DFT results

According to DFT (r2SCAN), monoclinic La2CdAs4 [Cm] has a volume of 26 Å³/atom.